Simulation summary

4H-SiC (space group P63mc), Ga on C's site, 4H polytype, hexagonal (h) C site, neutral, 1 unpaired electron, averaged over directions by HSE06 (partly with r2SCAN force constants) + T-matrix and Boltzmann transport (remark: the same calculation in r2SCAN missed its lab check; leaves out scattering by the defect's spin or reorientation; rough, as its electronic state depends on the k-points) -> lattice thermal conductivity at 300 K (1e17 defects/cm³) 464 W/(m K), lattice thermal conductivity at 300 K (1e18 defects/cm³) 416 W/(m K), lattice thermal conductivity at 300 K (1e19 defects/cm³) 282 W/(m K), lattice thermal conductivity at 300 K (1e20 defects/cm³) 120 W/(m K)
beta-gallia (space group C2/m, No. 12), $\mathrm{Na_{Ga}}$, neutral defects on octahedrally coordinated Ga sites at 1×10²⁰ cm⁻³, orientation-averaged by r2SCAN + T-matrix and Boltzmann transport (remark: this method missed its lab check; rough, as an atom is too loosely held to be harmonic) -> lattice thermal conductivity at 300 K (with only the defect's mass change) 18.1 W/(m K), lattice thermal conductivity at 300 K (with only the defect's force-constant change) 10.5 W/(m K)
indium gallium zinc oxide (space group R3m, No. 160), $\mathrm{Gd_{Zn}}$, modeled as ordered, q = +1 defects at 1E20/cm³, no phonon scattering by electrons or holes by PBEsol (partly with r2SCAN force constants) + T-matrix and Boltzmann transport (remark: the same calculation in r2SCAN missed its lab check on dopants that give free carriers; the defect's scattering is probably a little low; the real, disordered material conducts heat much less well) -> lattice thermal conductivity at 300 K (perpendicular to c) 17.4 W/(m K), lattice thermal conductivity at 300 K (along c) 11.9 W/(m K)